We ran r2SCAN meta-GGA on tetragonal Au$_{12}$AgMg$_{3}$ (P4/mmm, no. 123) and found that its mean imaginary part of the interband dielectric function from 800 to 2500 nm is 20.
When the 193Ir Mössbauer effect in orthorhombic IrCoZr$_{2}$ (Amm2, no. 38) is calculated with r2SCAN meta-GGA, the Ir IS vs. Ir metal is 2.28 mm/s.
We ran HSE06 hybrid DFT on cubic RuNbAs (F$\bar{4}$3m, no. 216) and found that its theoretical lowest direct bandgap is 2.45 eV and its theoretical energy gap including spin-orbit interaction is 1.03 eV.
We ran r2SCAN meta-GGA on tetragonal AlPd$_{2}$Zr$_{2}$ (P4/mbm, no. 127) and found that its theoretical band-gap energy is 0.0 eV.